DFT results

| formula | method | remark | ΔE_seg (reference: most stable solute site in bulk Ru, negative = segregation favored) [eV] |
|---|---|---|---|
| Rh diffusion along the (10-11)[1-210] symmetric tilt grain boundary in hcp Ru | DFT (r2SCAN) | this method missed its lab check | -0.03 |